First-principles data

- Al3 Co4 Ta1 in I4/mmm, no. 139: DFT (r2SCAN) bulk modulus 197 GPa
- tetragonal PbTiO3(100) deposited on rhombohedral SrCN2(01-12): r2SCAN+rVV10 work of separation 1.43 J/m², shortest distance across 2.10 Å, interface dipole 0.975 eV
- Pm-3m ScPt3(111) on P63/mmc Ru(10-11), fit 3: r2SCAN+rVV10 work of separation 4.76 J/m², shortest distance across 2.56 Å, contact potential -0.0662 eV
- I4/mmm Pt2Si(101) on C2/c Y2SiO5(10-1): r2SCAN+rVV10 with HSE06 band edges (remark: this method failed a lab check: a barrier's change between two metals on one substrate) electron barrier 2.75 eV, hole barrier 3.81 eV
- Au(111) contact to ML MoTe2: r2SCAN+rVV10 unrelaxed work of separation 0.784 J/m², spacing 2.84 Å, work function of the contact 5.15 eV, change of vacuum level on adding the sheet -0.856 eV
- Tm2Co2Al in Immm: DFT (r2SCAN) volume 17.8 Å³/atom
- P63/mmc Ru(0001) on I4/mmm Ba2HfS4(001): r2SCAN+rVV10 with HSE06 band edges (remark: this method failed a lab check: a barrier's change between two metals on one substrate) electron barrier -0.957 eV, hole barrier 2.58 eV
- Fm-3m Al(111) on R-3c Al2O3(11-23), fit 2: r2SCAN+rVV10 shortest distance across 1.89 Å, interface dipole 1.48 eV